[r2SCAN] low-density amorphous InGaZnO4 (5.24 g/cm³), O atom (bonded to 1 In, 1 Ga and 1 Zn; 2.76 Å from the defect) at an O vacancy holding one H (charge +1; as H on metal; the missing O was bonded to 1 In, 1 Ga and 1 Zn; nearest metals Ga at 1.6 Å, Zn at 2.1 Å, In at 2.5 Å, Zn at 3.0 Å and In at 3.6 Å) (remark: such values missed their lab check; a learned potential made the glass): ¹⁷O NMR quadrupolar coupling parameter C_Q = 5.27 MHz, quadrupolar asymmetry parameter ηQ = 0.58